According to r2SCAN+rVV10, Sn3Ge3Cl16 (P1) (+1.5% uniaxial strain along [100]) has an average electron effective mass of 1.51 m₀.